{"formula": "suspended 13-cation-layer-thick TiO2 membrane cut parallel to the (110) plane of anatase (I41/amd)", "case": "uncovered surfaces", "xc": "HSE06 on r²SCAN+rVV10 geometries", "remark": "not checked against measurements; these methods wrongly put other TiO2 phases below rutile", "energy difference ΔE relative to the bulk tetragonal rutile (P42/mnm) phase [meV per cation]": 211.4, "ΔE_bulk of the parent crystal vs. rutile (P42/mnm) [meV per cation]": -91.7}